LuAgSn (space group P-62m, #189) (geometry optimized at the r²SCAN level) was studied in r2SCAN meta-GGA, where its ρ₀λ product along a (constant mean free path approximation) equals 100 ×10⁻¹⁶ Ω m², its (ρ₀λ)_c, constant mean free path equals 45.6 ×10⁻¹⁶ Ω m² and its ρλ (constant λ, from direction-averaged σ) equals 71.6 ×10⁻¹⁶ Ω m².
Within harmonic transition-state theory on r2SCAN+rVV10//rev-vdW-DF2, SiCl3N(C(CH3)(NCH(CH3)2))(CH(CH3)2)* → iPr-amd* + SiCl3* on the Si-terminated CoSi2(111) surface (iPr-amd: N,N'-diisopropylacetamidinate) (remark: the same calculation in rev-vdW-DF2 missed its lab check on barriers; a lower, chelated state may have been missed; a lower path, on which other bonds change too, may exist) is found to have a log10 kf(200 °C) in s⁻¹ of -14.6, a log10 kf(300 °C) in s⁻¹ of -10.0 and a log10 kf(400 °C) in s⁻¹ of -6.8.
the formation of W(OH)2F4 from WOF4 and H2O via gas-phase addition was studied in transition-state theory with Eckart tunneling on r2SCAN-D4//ωB97X-D3(BJ) (ωB97X-V for some structures) (remark: not checked against measurements; may be far slower at low pressure), where its log10 rate constant (cm3 molecule-1 s-1, 100 °C, high-P limit) equals -19.9, its log10 rate constant (cm3 molecule-1 s-1, 200 °C, high-P limit) equals -18.6, its log10 rate constant (cm3 molecule-1 s-1, 300 °C, high-P limit) equals -17.6 and its log10 rate constant (cm3 molecule-1 s-1, 400 °C, high-P limit) equals -16.9.
N2 adsorbed on a bare amorphous InGaZnO4 slab (intact molecule, surface coverage 0.86 nm^-2) was studied in rev-vdW-DF2//r2SCAN+rVV10 (remark: not checked against measurements; one small patch, and a learned potential made the glass), where its adsorption energy E_ads (negative = exothermic) equals -0.27 eV.
Within r2SCAN on r2SCAN+rVV10 geometries, a C atom (in a molecule with no bond to the surface; bonded to 2 H and 2 C) of intact adsorbed Si(nPr)(OMe)3 on a-SiO2 with OH coverage of 4.1 nm⁻² (areal coverage of 0.69 per square nanometer) (remark: one small patch, and a learned potential made the glass; the surface is metastable, as it has a lower form) is found to have a Bader effective charge of carbon in the ground state of 0.09 e, a Q_Bader of C (final state, incl. core-hole charge) of -1.03 e and an increase in the adsorbate's Bader electron population with the core hole (an overestimate of the charge transfer) of 0.05.
Within r2SCAN with HSE06 band edges, Au on Ge's site in GeSi3 (space group P-4m2) (an ordered alloy, in the growth that favours it most, with chemical potentials relative to the elements of -0.02 eV for Au and 0 eV for Ge) (remark: the defect may not keep this charge in a larger cell; not checked against measurements) is found to have a defect formation energy of the -2 charge state for EF at the valence band edge of 3.62 eV.
Within HSE06 hybrid DFT, O-vacancy defect near the interface of an amorphous SiO2 film on amorphous InGaZnO4 (z = 3.3 Å into amorphous InGaZnO4, with z = 0 at interface 1) (remark: one site in one model; one charge is only metastable; the glass itself may hold the carrier; includes a wider rearrangement of the stack; a lower structure may be missing; this method missed its lab check) is found to have an Et − Ev (+2/+1), a-InGaZnO4 of 3.10 eV and an Et − Ev (+2/0), a-InGaZnO4 of 2.88 eV.
the AlI2 + CoCl2 → AlClI2 + CoCl reaction with all species adsorbed on Al/Co-terminated CoAl(110) was studied in harmonic transition-state theory on r2SCAN+rVV10//rev-vdW-DF2 (remark: the same calculation in rev-vdW-DF2 missed its lab check on barriers; a bond is so stretched that an adsorbate may be little more than its pieces; the energy of spin polarization is rev-vdW-DF2's; close to its periodic image, so may depend on the cell's size; may be too high, as its change with spin is borrowed; only an estimate, as no saddle converged; the slab's lower magnetic state isn't used; further bonds break past the saddle), where its log10 of the forward rate constant in site⁻¹ s⁻¹ at 200 °C and unit coverages equals 12.7, its log10 of the forward rate constant in site⁻¹ s⁻¹ at 300 °C and unit coverages equals 12.7 and its log10 of the forward rate constant in site⁻¹ s⁻¹ at 400 °C and unit coverages equals 12.7.
Within CCSD(T)//ωB97X-D3(BJ), the gas-phase dissociative electron attachment e⁻ + ClF3 → ClF2⁻ + F (remark: not checked against measurements) is found to have a thermochemical onset at 0 K of -2.79 eV.
gaseous WO2(NMe2)2 was studied in PBE0-D3(BJ), where its molecular dipole moment equals 5.03 D, its highest occupied molecular orbital (HOMO) energy equals -6.64 eV, its calculated HOMO-LUMO energy gap equals 5.77 eV, its zero-point vibrational correction equals 448.4 kJ mol⁻¹, its standard molar entropy at 298 K equals 463 J/(mol K) and its harmonic wavenumber of the most intense infrared absorption equals 1006 1/cm.
Within r2SCAN+rVV10, O-deficient Si-doped monoclinic HfO2 (P21/c), 6.25% of cations replaced by Si and 1.56% of O sites vacant without charge compensation (zero stress, one Hf30Si2O63 special quasirandom structure (SQS)) (remark: not checked against measurements) is found to have a ⟨ε^S⟩, static relative permittivity of 17.4, a mean optical dielectric constant of 4.58, a smallest principal component of the clamped static dielectric tensor of 14.8, an intermediate principal clamped static permittivity ε^S of 17.7 and a largest principal static relative permittivity ε^S of 19.8.
Within PBE0-D3(BJ)//ωB97X-D3(BJ), the process SiF3Br(g) + e⁻ → SiF2Br(g) + F⁺(g) + 2e⁻ (remark: not checked against measurements) is found to have a thermochemical onset at 0 K of 23.97 eV.
Within r2SCAN meta-GGA, interstitial Mg in α-Al2O3 (space group R-3c) (in the lowest form on its migration path) (remark: not checked against measurements) is found to have a relaxation volume for q = +2, EF at the VBM of 11.5 Å3 and a charge-state +2 relaxation volume, Fermi level pinned to the conduction band edge of 27.4 Å3.
the breakup of the free negative ion HfHF2⁻ into HfF2⁻ and H fragments was studied in ωB97M-V//ωB97X-D3(BJ) (remark: not checked against measurements), where its D(0 K) equals 2.96 eV.
Within scalar-relativistic r2SCAN, an isolated pair of neutral Nb and Cd atoms (lowest electronic state found) is found to have an energy of the second-lowest electron configuration found relative to the lowest at r = 1.4 Å of 0.74 eV, an energy of the second-lowest electron configuration found relative to the lowest at r = 1.5 Å of 0.75 eV, an energy of the second-lowest electron configuration found relative to the lowest at r = 1.6 Å of 0.80 eV, an energy of the second-lowest electron configuration found relative to the lowest at r = 1.8 Å of 0.83 eV, an energy of the second-lowest electron configuration found relative to the lowest at r = 2 Å of 0.74 eV and an energy of the second-lowest electron configuration found relative to the lowest at r = 2.2 Å of 0.37 eV.
HfO2 (Pca2₁) doped with C at 3.12% of the cation sublattice (zero stress, one Hf31CO64 special quasirandom structure (SQS)) was studied in DFT (PBEsol) (remark: not checked against measurements), where its arithmetic mean of the Voigt and Reuss bulk moduli equals 210 GPa and its G_VRH equals 105 GPa.
the elementary step CH3N(C)CH2CNCH3* + O* → CH3N(C)CH2CNCH2* + OH* on Ni(111) was studied in harmonic transition-state theory on RPBE//rev-vdW-DF2, where its log10 of the forward rate constant in site⁻¹ s⁻¹ at 200 °C and unit coverages equals 0.6, its log10 of the forward rate constant in site⁻¹ s⁻¹ at 300 °C and unit coverages equals 2.7, its log10 of the forward rate constant in site⁻¹ s⁻¹ at 400 °C and unit coverages equals 4.2 and its lg(k_rev/s⁻¹) at 300 °C, site-normalised, unit coverages equals 9.4.
Within harmonic transition-state theory on r2SCAN+rVV10//rev-vdW-DF2, RhCl(CO)2* + BH2* → Rh(CO)2* + BH2Cl* on Rh(211) (remark: the same calculation in rev-vdW-DF2 missed its lab check on barriers; the slab's lower magnetic state isn't used) is found to have a log10 of the forward rate constant in site⁻¹ s⁻¹ at 200 °C and unit coverages of 1.4, a log10 of the forward rate constant in site⁻¹ s⁻¹ at 300 °C and unit coverages of 3.3, a log10 of the forward rate constant in site⁻¹ s⁻¹ at 400 °C and unit coverages of 4.7 and a lg(k_rev/s⁻¹) at 300 °C, site-normalised, unit coverages of 6.5.
Ruddlesden-Popper Sr3Ti2O7 with 2 La_Sr + 2 Al_Ti in a supercell of 2 formula units (lowest arrangement found, stress-free, space group P21/m, the ideal Ruddlesden-Popper cell's axes a ≤ b) was studied in DFT (PBEsol) (remark: not checked against measurements; its symmetry isn't settled), where its cell length a equals 3.817 Å, its unit cell parameter b equals 3.817 Å, its c-axis length equals 20.146 Å, its cell volume per formula unit equals 146.76 Å3 and its mean interoctahedral B–X–B bond angle equals 173.3 °.
the silicon–potassium neutral-atom pair in isolation (lowest state identified, negative values mean the potassium end is negative) was studied in scalar-relativistic r2SCAN, where its dipole moment function μ(R) at R = 1.6 Å equals 6.16 D, its dipole moment function μ(R) at R = 1.8 Å equals 6.40 D, its dipole moment function μ(R) at R = 2 Å equals 6.64 D, its dipole moment function μ(R) at R = 2.2 Å equals 6.35 D, its dipole moment function μ(R) at R = 2.4 Å equals 7.42 D and its dipole moment function μ(R) at R = 2.6 Å equals 8.21 D.
W at an Ru site in a-Ru72B28 (averaged over the different sites) was studied in PBEsol on r2SCAN geometries (remark: the same calculation in r2SCAN missed its lab check; a learned potential made the glass; other atoms move most in some hops; sites were chosen for an easy hop of the host's atom), where its difference in vacancy-mediated diffusion activation energy from Ru self-diffusion, taken as barrier difference less vacancy binding energy equals -0.20 eV.
dissociative electron attachment to gas-phase C2F5Br yielding Br⁻ and C2F5 (parent molecule: bromopentafluoroethane) was studied in CCSD(T)//ωB97X-D3(BJ) (remark: not checked against measurements), where its thermochemical onset at 0 K equals -0.35 eV.
Within r2SCAN meta-GGA, an O atom (neighbours Zn at 1.99 Å (which has 4 O), In at 2.18 Å (5 O), In at 2.20 Å (4 O), In at 2.21 Å (6 O); 3.35 Å from the defect) at an O vacancy holding one H (charge 0; as H on metal; the missing O was bonded to 2 In and 2 Zn; nearest metals Zn at 1.9 Å, In at 2.0 Å, Zn at 2.0 Å, In at 2.5 Å and In at 3.5 Å) in amorphous In-Ga-Zn oxide (In:Ga:Zn = 2:1:3) (remark: not checked against measurements; a learned potential made the glass; it may ionize in a larger cell; this form is never the stable one in HSE06) is found to have a Fermi contact coupling A_iso of ¹⁷O of -132 MHz, a smallest-magnitude principal component of the oxygen-17 hyperfine interaction of -121 MHz, an intermediate-magnitude principal value of the ¹⁷O hyperfine tensor of -121 MHz and a largest-magnitude ¹⁷O A-tensor principal component of -154 MHz.
HfCl4 adsorbed on a full inhibitor layer of CF3COOH (bound by CF3COOH → C2OF3* + O* + ½ H2; 3.4 per nm²), less one molecule per cell, on W(110) (clean surface) (A = 1.48 nm² per cell) was studied in transition-state theory on optB88-vdW//r2SCAN+rVV10 (remark: not checked against measurements; with estimated vibrations), where its Ea(molecular desorption, 250 °C) in the Arrhenius rate law equals 1.17 eV, its log10[k_des,mol (s⁻¹)] at 150 °C equals 4.3, its log10[k_des,mol (s⁻¹)] at 250 °C equals 7.0 and its log10[k_des,mol (s⁻¹)] at 350 °C equals 8.8.